With Meep, on r2SCAN with the gap of HSE06, we obtain for NaCaTiTaO6 in Pc an efficiency of a flat lens's zone at 365 nm of 78 %.